According to r2SCAN on HSE06 geometries, the Ca$_{Y}$–F$_{O}$ pair in cubic O$_{3}$Y$_{2}$ in No. 206 (charge +1, spin 1/2, on the Y site with 6 O at a mean 2.28 Å, about C1 symmetry, nucleus: O with 4 Y at 2.26 to 2.34 Å, 2.86 Å from the atom with the most spin) (remark: in a test radical the isotropic part was over 25% off the all-electron value) has an isotropic part of the ¹⁷O hyperfine tensor of -10.3 MHz and a uniaxial hyperfine constant b of the oxygen-17 nucleus (A∥ = a + 2b) of -12.5 MHz.